Calculated properties

compound & symmetry & case & functional & mean shortest distance from Se to any other atom [angstrom] & mean shortest distance from Te to any other atom [angstrom] \\
\hline
monoclinic LaGaTeSe & Pm & 4:4 superlattice & DFT (r2SCAN) & 2.750 & 2.859 \\